DFT results

monoclinic ZrHf₂Ca₃N₆ in C2/m, #12 / r2SCAN+SOC (remark: doubtful: it includes the strain energy of another functional's geometry) / CaHfN₂–CaZrN₂ mixing energy (R3̄m endmembers as reference): 0.717 meV/atom